Calculated properties

crystal	case	functional	remark	transition level above valence band of amorphous SiO2 (0/-1) [eV]	transition level below conduction band of amorphous SiO2 (0/-1) [eV]
Si monovacancy near the interface between SiO2 and Si(110)	1.0 Å into the Si from interface 1, at a site bonded to 1 O + 3 Si	HSE	one site in one model; includes a wider rearrangement of the stack; this method missed its lab check	4.65	2.82